Computed values

antiperovskite Mn4N in Pm-3m, at 12 GPa
functional: hybrid DFT (HSE06)
remark: without LO-TO splitting
top optical phonon: 659 cm-1